Simulation summary

With vdW-DF-cx, we obtain for HfCl$_4$ (hafnium(IV) chloride) in P2/c (remark: doubtful) a hole effective mass m$_h$* harmonically averaged over directions of 1.775 m_0.